- clean, distorted cubic TaN(100) surface, Al atom (bonded to 2 C and Cl, and to N of the surface) of intact adsorbed AlMe2Cl, coverage = 0.65/nm2: r2SCAN+rVV10 (remark: the thin slab distorts; the surface is metastable, as it has a lower form) d_min(Al–C) 1.94 angstrom, maximum bond distance r_max(Al–C) 2.01 angstrom, internuclear distance of the aluminum-chlorine bond 2.27 angstrom, interatomic distance of the Al-N bond (adsorbate to substrate) 1.86 angstrom, height above the topmost non-hydrogen atom of the adsorbate-free surface 2.0 angstrom
- Mn-doped InGaZnO4 (R3m, 11.1% of In sites substituted, 1.4×10²¹ cm⁻³), gallium and zinc occupying different crystal layers, neutral dopant superlattice, r2SCAN cell parameters of the undoped host, SOC excluded: LAK on r2SCAN geometries (remark: not checked against measurements) band center of the minority-spin Mn d impurity band in the conduction band relative to E_VBM 4.34 eV, bottom of the minority-spin manganese d level in the conduction band above the valence band edge 3.72 eV, upper edge of the minority-spin Mn d resonance in the conduction band relative to the VBM 5.60 eV, occupancy f of the Mn-d level in the CB (minority spin) 0.0 %, fraction of the minority-spin Mn d conduction-band state localized on Mn 71 %